Formula & Symmetry & Case & Method & Remark & Result \\
\hline
Be2BiI(11-20) surface & P3m1 & 4.1 Å film & r²SCAN & doubtful: it includes the strain energy of another functional's geometry & surface energy per unit area 0.14 J m⁻² \\
cubic perovskite potassium trifluoromanganate & - & - & PBEsol & - & magnetic moment per atom 1.00 Bohr magnetons per atom \\
AgFSSr(100) surface & P4/nmm & 8.1 Å film & HSE06@PBE & - & ionization energy 4.63 eV \\
marcasite-type copper diselenide & - & indium-on-copper substitution (In_Cu), 1 in 8 & PBE & doubtful: it includes the strain energy of another functional's geometry & substitutional energy -0.57 eV \\